DFT results

Crystal, Space group, Case, Theory, D(E) averaged from about 0.2 eV below to about 0.2 eV above E_F [states/eV per atom]
Co4Ru5, "I4/mmm, tetragonal", +2% axial strain in the [110] direction, vdW-DF-cx, 1.267